First-principles data

| crystal | space group | functional | result |
|---|---|---|---|
| tetragonal NiTaO$_{4}$ | #109 | r²SCAN+U | distance between the nearest nickel and oxygen atoms 1.92 Å; distance between the nearest tantalum and oxygen atoms 1.94 Å |
| orthorhombic BaSrZnTe$_{3}$ | #62 | r²SCAN+rVV10 | distance between the nearest zinc and tellurium atoms 2.63 Å; distance between the nearest strontium and tellurium atoms 3.27 Å; distance between the nearest barium and tellurium atoms 3.51 Å |
| orthorhombic Sc$_{6}$Co$_{2}$Ir | #71 | r²SCAN | shortest Co–Co bond length 2.11 Å; distance between the nearest scandium and cobalt atoms 2.53 Å; distance between the nearest scandium and iridium atoms 2.71 Å |
| Heusler SnPd2Er | - | r²SCAN | distance between the nearest erbium and palladium atoms 2.90 Å; distance between the nearest palladium and tin atoms 2.90 Å |
| tetragonal ScTi$_{4}$Zn$_{5}$ | #123 | r²SCAN | distance between the nearest titanium and zinc atoms 2.72 Å; distance between the nearest scandium and zinc atoms 2.85 Å |
| orthorhombic Sc$_{3}$RuPt$_{2}$Ge$_{3}$ | #38 | r²SCAN | distance between the nearest ruthenium and germanium atoms 2.50 Å; distance between the nearest platinum and germanium atoms 2.56 Å; distance between the nearest scandium and germanium atoms 2.77 Å |
| tetragonal Cu$_{2}$Ag$_{3}$ | #129 | r²SCAN | shortest Cu–Cu bond length 2.46 Å; distance between the nearest copper and silver atoms 2.69 Å; shortest Ag–Ag bond length 2.89 Å |
| rhombohedral BaSrNCl | #166 | r²SCAN+rVV10 | distance between the nearest strontium and nitrogen atoms 2.64 Å; distance between the nearest barium and nitrogen atoms 2.74 Å; distance between the nearest strontium and chlorine atoms 3.12 Å; distance between the nearest barium and chlorine atoms 3.29 Å |
| monoclinic BaLuCo$_{4}$O$_{7}$ | #9 | r²SCAN+U | distance between the nearest cobalt and oxygen atoms 1.83 Å; distance between the nearest lutetium and oxygen atoms 2.19 Å; distance between the nearest barium and oxygen atoms 2.74 Å |
| Yb2FeSbO7 | Imma | r²SCAN+U | distance between the nearest antimony and oxygen atoms 1.96 Å; distance between the nearest iron and oxygen atoms 2.00 Å; distance between the nearest ytterbium and oxygen atoms 2.17 Å |
| Sc2MgC | R-3m | r²SCAN | distance between the nearest scandium and carbon atoms 2.27 Å; shortest Mg–Mg bond length 3.32 Å |
| V3Cl8 | C2/m | r²SCAN+U+rVV10 | distance between the nearest vanadium and chlorine atoms 2.35 Å |
| Cs2CuCl3 | C2/c | r²SCAN+rVV10 | distance between the nearest copper and chlorine atoms 2.23 Å; distance between the nearest cesium and chlorine atoms 3.41 Å |
| tetragonal Ti$_{2}$PdPtCu$_{2}$Al$_{2}$ | #115 | r²SCAN | distance between the nearest copper and aluminum atoms 2.64 Å; distance between the nearest palladium and aluminum atoms 2.64 Å; distance between the nearest titanium and copper atoms 2.64 Å; distance between the nearest titanium and platinum atoms 2.64 Å |
| trigonal KTlIrF$_{6}$ | #163 | r²SCAN | distance between the nearest iridium and fluorine atoms 1.95 Å; distance between the nearest potassium and fluorine atoms 2.69 Å; distance between the nearest thallium and fluorine atoms 2.75 Å |
| hexagonal ThPtAl | #189 | r²SCAN | distance between the nearest platinum and aluminum atoms 2.68 Å; distance between the nearest thorium and platinum atoms 3.02 Å |
| monoclinic Zr$_{3}$Cu$_{4}$Al$_{2}$ | #12 | r²SCAN | distance between the nearest copper and aluminum atoms 2.44 Å; distance between the nearest zirconium and copper atoms 2.68 Å |
| monoclinic LiPa$_{2}$PuS$_{4}$ | #10 | r²SCAN | distance between the nearest lithium and sulfur atoms 2.68 Å; distance between the nearest plutonium and sulfur atoms 2.75 Å; distance between the nearest protactinium and sulfur atoms 2.76 Å |
| tetragonal Pt$_{2}$PdSn | #119 | r²SCAN | distance between the nearest platinum and palladium atoms 2.82 Å; shortest Pt–Pt bond length 2.82 Å; distance between the nearest platinum and tin atoms 2.82 Å |
| cubic K$_{4}$Zn$_{3}$InF$_{12}$ | #229 | r²SCAN | distance between the nearest zinc and fluorine atoms 1.98 Å; distance between the nearest indium and fluorine atoms 2.19 Å; distance between the nearest potassium and fluorine atoms 2.94 Å |
| orthorhombic YCuSi$_{2}$ | #63 | r²SCAN | shortest Si–Si bond length 2.32 Å; distance between the nearest copper and silicon atoms 2.36 Å; distance between the nearest yttrium and silicon atoms 3.04 Å |
| orthorhombic Ce$_{4}$RuPt$_{3}$ | #25 | r²SCAN | distance between the nearest cerium and ruthenium atoms 2.25 Å; distance between the nearest cerium and platinum atoms 2.83 Å; shortest Pt–Pt bond length 2.90 Å |
| MnPd4Cu2Te | R-3m | r²SCAN | distance between the nearest palladium and copper atoms 2.57 Å; distance between the nearest manganese and palladium atoms 2.65 Å; distance between the nearest palladium and tellurium atoms 2.73 Å |
| As4 H10 Mn1 O16 | P-1, No. 2 | r²SCAN+U+rVV10 | distance between the nearest hydrogen and oxygen atoms 0.99 Å; distance between the nearest arsenic and oxygen atoms 1.66 Å; distance between the nearest manganese and oxygen atoms 2.14 Å |
| trigonal Zr$_{2}$Pd$_{4}$ZnAl | #164 | r²SCAN | distance between the nearest palladium and aluminum atoms 2.58 Å; distance between the nearest palladium and zinc atoms 2.58 Å; distance between the nearest zirconium and palladium atoms 2.84 Å |
| monoclinic La$_{4}$Si$_{7}$ | #12 | r²SCAN | shortest Si–Si bond length 2.36 Å; distance between the nearest lanthanum and silicon atoms 3.11 Å |
| rhombohedral Cs$_{2}$Mn$_{3}$ScF$_{12}$ | #166 | r²SCAN+U | distance between the nearest manganese and fluorine atoms 2.00 Å; distance between the nearest scandium and fluorine atoms 2.01 Å; distance between the nearest cesium and fluorine atoms 3.27 Å |
| tetragonal MgRhSi | #129 | r²SCAN | distance between the nearest rhodium and silicon atoms 2.41 Å; distance between the nearest magnesium and silicon atoms 2.74 Å |
| triclinic Ac$_{2}$AgOsO$_{8}$ | #2 | r²SCAN | distance between the nearest osmium and oxygen atoms 1.83 Å; distance between the nearest silver and oxygen atoms 2.03 Å; distance between the nearest actinium and oxygen atoms 2.48 Å |
| CsPaSe2Cl | P21/m | r²SCAN+rVV10 | distance between the nearest protactinium and chlorine atoms 2.66 Å; distance between the nearest protactinium and selenium atoms 2.80 Å; distance between the nearest cesium and chlorine atoms 3.41 Å |
| TlCu2AsBr6 | R-3 | r²SCAN+rVV10 | distance between the nearest copper and bromine atoms 2.34 Å; distance between the nearest arsenic and bromine atoms 2.67 Å; distance between the nearest thallium and bromine atoms 3.21 Å |
| cubic NiRuZnSn | #216 | r²SCAN | distance between the nearest nickel and tin atoms 2.65 Å; distance between the nearest ruthenium and zinc atoms 2.65 Å |